When Rb3IrO6 [P4/mnc, No. 128] is calculated with DFT-r2SCAN, the nearest neighbours (Ir–O) is 1.85 Å and the nearest neighbours (Rb–O) is 2.75 Å.

When Fe2P2O7·2H2O [P2_1/c, No. 14] is calculated with r2SCAN+U, the nearest neighbours (H–O) is 0.97 Å, the nearest neighbours (P–O) is 1.51 Å and the nearest neighbours (Fe–O) is 2.02 Å.

When Y2SnTe4 [C2/m, No. 12] is calculated with r2SCAN+rVV10, the nearest neighbours (Y–Te) is 3.02 Å and the nearest neighbours (Sn–Te) is 3.16 Å.

We ran DFT-r2SCAN on PON [Cc, No. 9] and found that its nearest neighbours (P–N) is 1.55 Å and its nearest neighbours (P–O) is 1.59 Å.

We ran DFT-r2SCAN on CaPtCuGa2 [P4/nmm, No. 129] and found that its nearest neighbours (Cu–Ga) is 2.43 Å, its nearest neighbours (Pt–Ga) is 2.47 Å and its nearest neighbours (Ca–Cu) is 3.23 Å.

We ran DFT-r2SCAN on RbH2PO3S [Cm, No. 8] and found that its nearest neighbours (H–O) is 1.01 Å, its nearest neighbours (P–O) is 1.53 Å, its nearest neighbours (P–S) is 1.97 Å and its nearest neighbours (Rb–O) is 3.01 Å.

We ran DFT-r2SCAN on γ-CuCl and found that its nearest neighbours (Cu–Cl) is 2.32 Å.

When Ba4Y2Cu5PdO14 [Pmmm, No. 47] is calculated with DFT-r2SCAN, the nearest neighbours (Cu–O) is 1.85 Å, the nearest neighbours (Pd–O) is 1.94 Å, the nearest neighbours (Y–O) is 2.38 Å and the nearest neighbours (Ba–O) is 2.73 Å.

When PN2H [P2/c, No. 13] is calculated with DFT-r2SCAN, the nearest neighbours (N–H) is 1.02 Å and the nearest neighbours (P–N) is 1.57 Å.

We ran DFT-r2SCAN on Ca3Ag7Ge4 [C2/m] and found that its nearest neighbours (Ag–Ge) is 2.62 Å and its nearest neighbours (Ca–Ge) is 3.09 Å.

When Sc2PdZn [Fm-3m, No. 225] is calculated with DFT-r2SCAN, the nearest neighbours (Sc–Pd) is 2.87 Å and the nearest neighbours (Sc–Zn) is 2.87 Å.

When CsCe2US8 [P-1] is calculated with r2SCAN+rVV10, the nearest neighbours (S–S) is 2.07 Å, the nearest neighbours (U–S) is 2.56 Å, the nearest neighbours (Ce–S) is 2.67 Å and the nearest neighbours (Cs–S) is 3.50 Å.

We ran DFT-r2SCAN on NiCoVS4 [Imma] and found that its nearest neighbours (Ni–S) is 2.15 Å, its nearest neighbours (Co–S) is 2.29 Å and its nearest neighbours (V–S) is 2.36 Å.

We ran DFT-r2SCAN on Y4Ag3In [R-3m, No. 166] and found that its nearest neighbours (Y–Ag) is 3.09 Å and its nearest neighbours (Y–In) is 3.20 Å.

We ran DFT-r2SCAN on YCu2Sn2 [C2/m, No. 12] and found that its nearest neighbours (Cu–Cu) is 2.52 Å, its nearest neighbours (Cu–Sn) is 2.56 Å and its nearest neighbours (Y–Cu) is 3.15 Å.

We ran DFT-r2SCAN on Sr3La2UN6 [C2/m, No. 12] and found that its nearest neighbours (U–N) is 2.25 Å, its nearest neighbours (La–N) is 2.59 Å and its nearest neighbours (Sr–N) is 2.64 Å.

When CaNiPt3B [Cmmm] is calculated with DFT-r2SCAN, the nearest neighbours (Pt–B) is 2.17 Å, the nearest neighbours (Ni–Pt) is 2.57 Å, the nearest neighbours (Ca–Ni) is 3.10 Å and the nearest neighbours (Ca–Pt) is 3.10 Å.

We ran DFT-r2SCAN on K2LiAl3F12 [R-3m, No. 166] and found that its nearest neighbours (Al–F) is 1.75 Å, its nearest neighbours (Li–F) is 2.04 Å and its nearest neighbours (K–F) is 2.77 Å.

When MgFe2Rh3 [P4/mmm] is calculated with DFT-r2SCAN, the nearest neighbours (Fe–Rh) is 2.55 Å and the nearest neighbours (Mg–Rh) is 2.71 Å.

When Er2Fe3Si5 [P4/mnc, No. 128] is calculated with DFT-r2SCAN, the nearest neighbours (Fe–Si) is 2.30 Å and the nearest neighbours (Er–Si) is 2.73 Å.

We ran DFT-r2SCAN on CoIr2Ga3 [P4/mmm, No. 123] and found that its nearest neighbours (Co–Ga) is 2.50 Å and its nearest neighbours (Ir–Ga) is 2.61 Å.

When K3ThF8 [Pm-3m] is calculated with DFT-r2SCAN, the nearest neighbours (Th–F) is 2.33 Å and the nearest neighbours (K–F) is 2.70 Å.

We ran r2SCAN+rVV10 on H2Si2O3 [R-3] and found that its nearest neighbours (H–Si) is 1.46 Å and its nearest neighbours (Si–O) is 1.62 Å.

We ran DFT-r2SCAN on Rh2ZnIn [P4/mmm] and found that its nearest neighbours (Rh–Zn) is 2.63 Å and its nearest neighbours (Rh–In) is 2.74 Å.